First-principles data

Ta(CH₃OH)(CH₃O)₄(NH₂) adsorbed on the N termination of epsilon-TaN(101̄1) | RPBE//rev-vdW-DF2 (remark: the same calculation in rev-vdW-DF2 missed its lab check; some starts fell apart, so it may be short-lived) | formation energy (against Ta(s), CH4(g), H2O(g), NH3(g) and H2(g)): 1.80 eV
adsorbed NH₂ on Rh(111) with preadsorbed F at 11.9 atoms/nm², simulation cell of 1.01 nm² in the surface plane | rev-vdW-DF2 (remark: this method missed its lab check on clean surfaces; the layer rearranges into a higher form than its reference, and a lower one may exist) | formation energy (against NH3(g) and H2(g)): -0.32 eV | change in adsorption energy from the clean surface (positive if weaker): 0.17 eV
atomic C adsorbed on Al/Cu-terminated η2-CuAl(001) (axes b < c < a) | rev-vdW-DF2 (remark: this method missed its lab check) | formation energy (against CH4(g) and H2(g)): 2.40 eV
Sc(cyclo[CCHCHCHCH]) adsorbed on Al/Sc-terminated Al3Sc(111) precovered with 6.9 Sc per nm², simulation cell of 1.16 nm² in the surface plane | rev-vdW-DF2 (remark: this method missed its lab check on clean surfaces) | formation energy (against Sc(s), CH4(g) and H2(g)): 3.07 eV | change in adsorption energy from the clean surface (positive if weaker): -1.05 eV
In on Al's site near the interface of Al2O3 on As-terminated In0.5Ga0.5As(001), 1.3 Å into the amorphous Al2O3 from interface 1, the upper As-terminated (001) face of In0.5Ga0.5As against Al2O3, at a site bonded to 4 O, Fermi level at the VBM of In0.5Ga0.5As, against tetragonal In and fcc Al | HSE06 (remark: one site in one model; a hybrid's energy for a metal is a doubtful reference; not checked against measurements) | formation energy (charge 0): 2.95 eV
molecular N₂ at an interstitial site in a-Ga-Zn-O (Ga:Zn atomic ratio 1:1), adjacent to a void, where the charge 0 state is an N₂ molecule with one N bound to Zn (2.42 Å) and one bound to no metal, Fermi energy at the conduction band edge, relative to gaseous N₂ | HISS (remark: a learned potential made the glass; not checked against measurements; without dispersion; one site in one model) | formation energy (charge 0): 0.86 eV
Ga on As's site near the interface of pseudomorphic In0.5Ga0.5As on InP(001), 9.6 Å into the In0.5Ga0.5As from interface 2, at a site bonded to 2 Ga + 2 In, Fermi level at the VBM of In0.5Ga0.5As, against α-Ga and grey As | r2SCAN (remark: one site in one model; not checked against measurements) | formation energy (charge 0): 2.06 eV | formation energy (charge -1): 2.30 eV | formation energy (charge -2): 2.87 eV
SiN(CH3)2 adsorbed on Ni/Si-terminated NiSi(010) (axes b < a < c) | rev-vdW-DF2 (remark: this method missed its lab check) | formation energy (against CH4(g), NH3(g), SiH4(g) and H2(g)): 0.10 eV